First-principles data

r²SCAN+rVV10, averaged at 300 K run on GaGeTe3 [R-3] finished: avg. m_h* = 0.40 m₀
r²SCAN+rVV10, averaged at 300 K run on Ca2PI [#166] finished: avg. m_h* = 1.91 m₀
a calculation of effective masses (r²SCAN on HSE06's structure, without spin-orbit coupling) run on scheelite-type sodium yttrium molybdate [#82] finished: avg. m_h* = 3.36 m₀, conduction-band density of states effective mass = 3.95 m₀, m*_e along the lightest axis = 1.59 m₀, effective electron mass m_n* in the direction of largest mass = 34.29 m₀, energy separation to the next conduction band at the CBM = 0.55 eV, m*_DOS,h = 6.35 m₀
r²SCAN+D4, averaged at 300 K run on HgCuSBr [#26] finished: avg. m_h* = 1.17 m₀
r²SCAN+rVV10, averaged at 300 K run on CdZrO3 [R3c] finished: avg. m_h* = 3.19 m₀
a calculation of effective masses (r²SCAN on HSE06's structure, without spin-orbit coupling) run on NaNbO2 [P63/mmc] finished: avg. m_h* = 0.72 m₀, conduction-band density of states effective mass = 4.19 m₀, m*_e along the lightest axis = 1.09 m₀, effective electron mass m_n* in the direction of largest mass = 1.64 m₀, energy separation to the next conduction band at the CBM = 0.37 eV, m*_DOS,h = 0.74 m₀
r²SCAN+rVV10, averaged at 300 K run on BiIrZr [#216] finished: avg. m_h* = 0.55 m₀
r²SCAN+rVV10, averaged at 300 K run on TlLiSe [#129] finished: avg. m_h* = 0.79 m₀